DFT results

compound & symmetry & system & theory & remark & result \\
\hline
a-HfO$_2$/a-InGaZnO$_4$ stack & - & Hf atom (bonded to 6 O at 2.00 to 2.37 Å; 2.3 Å from the defect's centre; 3.6 Å into the amorphous HfO2 from the interface) at an O vacancy with added 2 H (charge +4; 5.3 Å into the amorphous HfO2 from the interface) in a stack & HSE06 ΔSCF & atoms' shifts narrowly missed their lab check; one small model of the interface; includes a wider rearrangement of the stack; the passivant doesn't stay bonded at the defect; the frozen core made Hf's shifts 21% too large in test molecules & core-level Hf 4f binding-energy shift (relative to the mean line inside the amorphous HfO2 without the defect) 0.71 eV \\
alpha-quartz GeO2 & P3121 & F on O's site next to Si on Ge's site, charge +1 & DFT (r2SCAN) & - & Bader charge of Ge (one atom 4.3 Å from the defect's centre) 2.54 e; Bader charge of O (one atom 5.1 Å from the defect's centre) -1.25 e; Bader charge of Ge (one atom 5.2 Å from the defect's centre) 2.54 e; Bader charge of Ge (one atom 5.3 Å from the defect's centre) 2.49 e; Bader charge of Ge (one atom 5.4 Å from the defect's centre) 2.49 e \\
ZnO & - & Tc substituting for Zn, global-minimum configuration found for each charge state & hybrid DFT (HSE06) & the spin is unsure; not checked against measurements & transition level above valence band (+2/+1) 1.96 eV; pressure coefficient of the transition level's height above the valence band (+2/+1) -3 meV/GPa; pressure coefficient of the transition level's depth below the conduction band (+2/+1) 19 meV/GPa \\
MgO & - & Zn interstitial defect, charge-neutral & hybrid DFT (HSE06) & - & distance from Zn to O (the 3 nearest O) 1.96 Å; stretching force constant between Zn and O (the 3 nearest O) 8.8 eV/Å²; distance from Zn to Mg (the nearest Mg) 2.10 Å; stretching force constant between Zn and Mg (the nearest Mg) 15.5 eV/Å² \\
SiH$_3$CH$_3$* dissociation to CH$_3$* and SiH$_3$* on Co–Si-terminated CoSi(100) with an adlayer of 20.5 Co atoms nm⁻² & - & surface cell area 1.17 nm² & r²SCAN+rVV10//rev-vdW-DF2 & the same calculation in rev-vdW-DF2 missed its lab check on clean surfaces' barriers; the energy of spin polarization is rev-vdW-DF2's; the path may rise further; only an estimate, as no saddle converged; the slab's lower magnetic state isn't used; further bonds break past the saddle & energy of the transition state relative to the gas-phase reactant -2.08 eV \\
aqueous conversion of [Ti(C2O4)2(H2O)3] (pentagonal bipyramidal, singlet, ligand bound by 4 carboxyl O) to [Ti(C2O4)2(H2O)2] (octahedral, singlet, ligand bound by 4 carboxyl O) & - & balanced by liquid water; ligand, in any protonation state: oxalate & ωB97M-V/SMD//B3LYP-D4 with no outer waters & not checked against measurements & standard Gibbs energy change at 25 °C -9.2 kJ/mol \\
homogeneous gas reaction Hf(CH$_3$O)$_4$ + CH$_3$ → Hf(CH$_3$O)$_3$(HCHO) + CH$_4$ (abstraction route) & - & - & ωB97M-V//ωB97X-D3(BJ) & - & Eckart tunneling factor at the highest transition state (100 °C) 8.1; Eckart tunneling factor at the highest transition state (200 °C) 3.4; Eckart tunneling factor at the highest transition state (300 °C) 2.2; Eckart tunneling factor at the highest transition state (400 °C) 1.8 \\
T-phase (P42/nmc) ZrO$_2$ (110) film with 6 layers of metal ions and vacuum on both sides & - & planes indexed using lattice constants 3.6, 3.6, 5.2 Å, after adsorption of 1 HF on each face of the 26 Å² cell & one-shot HSE06 on r²SCAN+rVV10 orbitals and geometries & not checked against measurements; the bare film is only metastable; it may have no barrier to the lower form; only metastable & energy change from the bare film (per HF taken up, negative if favorable) -2.131 eV \\
oxidative addition W(CO)$_5$(g) + HF(g) → WHF(CO)$_5$(g) & - & - & ωB97X-D3(BJ) & the path may end in a higher isomer of the product & F-H distance (broken bond, in the product) 3.59 Å; F-H Mayer bond order (broken bond, in the product) 0.03; W-F distance (new bond in the product) 2.02 Å; W-F Mayer bond order (new bond in the product) 0.75; W-H distance (new bond in the product) 1.73 Å; W-H Mayer bond order (new bond in the product) 0.65 \\
Cl adatom on Si-terminated PtSi(011) (b < a < c setting) with 6.3 Cl nm⁻² preadsorbed & - & surface cell area 1.58 nm² & rev-vdW-DF2 & the layer rearranges into a higher form than its reference, and a lower one may exist & net Bader charge on the adsorbate -0.70 e; work function change on adsorption -0.02 eV; highest harmonic wavenumber of the adsorbate 339 cm-1 \\
the aqueous conversion of [NbO(C3H2O4)(C3H3O4)(H2O)2] (distorted pentagonal bipyramidal, singlet, ligand bound by 4 carboxyl O, protonated at carboxyl O) to [NbO(C3H2O4)(C3H3O4)(H2O)] (octahedral, singlet, ligand bound by 4 carboxyl O, protonated at carboxyl O) & - & balanced by liquid water; ligand, in any protonation state: malonate & r²SCAN-D4/SMD//B3LYP-D4 with no outer waters & not checked against measurements & standard Gibbs energy change at 25 °C 7.2 kJ/mol \\
orthorhombic Hf$_{0.5}$Zr$_{0.5}$O$_2$ sandwiched between two TiN(111) electrodes & - & added F atom (bonded to 1 Zr at 2.15 Å and 3 Ti at 2.18 to 2.22 Å; 1.1 Å outside the electrode's outer plane that the polarization points towards) at F on O's site (1.1 Å outside the electrode's outer plane that the polarization points towards) in a stack & DFT (r2SCAN) & one small model of the interface; includes a wider rearrangement of the stack; atoms move off their sites; the stack's own moments are left out & Bader charge of F (ground state) -0.84 e \\
AbC AbC-stacked parallel CdCl$_2$-on-SnSe$_2$ heterobilayer & - & stacking notation starts at the bottom, capitals mark anions, common in-plane lattice imposed on the layers & DFT-LDA & not checked against measurements & interlayer spacing between the facing atomic planes 2.942 Å; electrostatic potential step (vacuum above minus below) 109.5 mV; interlayer shear mode of rigid layers 15.7 cm-1; interlayer breathing mode of rigid layers 29.0 cm-1 \\
a-Ga-Zn-O (cation ratio Ga:Zn = 1:2) & - & O atom (bonded to 5 Zn; to 4 Zn without the defect; 2.90 Å from the defect) at interstitial H (charge -1; as H on metal; nearest metals Zn at 1.6 Å, Zn at 2.0 Å, Zn at 2.4 Å, Ga at 2.5 Å and Ga at 2.9 Å) & DFT (r2SCAN) & not checked against measurements; a learned potential made the glass; usually not the lowest form at this charge; includes a lasting rearrangement of the glass; without the cell's charged background, about 0.2 eV higher per unit of positive charge; with the core hole its sign may differ & initial-state O 1s binding-energy shift (relative to its element's mean in the defect-free film) -0.44 eV; initial-state O 1s binding-energy shift (relative to the same atom without the defect) 0.02 eV \\
Ge & - & defect pair of a substitutional Al dopant and a substitutional Ga dopant, net spin moment: 1 μB for charge -1, 0 μB for charge -2 & hybrid DFT (HSE06) & the pair isn't bound at some charges; such values missed their lab check & effective phonon energy (charge -1, along the -1/-2 configuration coordinate) 15 meV; relaxation energy (charge -2, from the geometry of charge -1) 0.16 eV; Huang Rhys factor (charge -2, from the geometry of charge -1) 8.2; effective phonon energy (charge -2, along the -1/-2 configuration coordinate) 19 meV; emission width at 0 K (electron capture at charge -1) 0.13 eV \\
HfZrO$_4$ & Pc, No. 7 & defect pair of N substituting for O and Ti substituting for Hf, polar orthorhombic phase, Hf and Zr in alternate (001) planes, charge +3, on the O site with 2 Hf at 2.04 to 2.13 Å and 1 Zr at 2.17 Å, atom: Ti with 6 O at 1.91 to 2.23 Å and 1 N at 1.98 Å, part of the defect & r²SCAN ΔSCF & such values missed their lab check, which had only other elements & core-level Ti 2p binding-energy shift (relative to Ti on Hf's site at charge 0) -0.13 eV; initial-state part of the Ti 2p shift (relative to Ti on Hf's site at charge 0) -0.25 eV; final-state (screening) part of the Ti 2p shift (relative to Ti on Hf's site at charge 0) 0.12 eV \\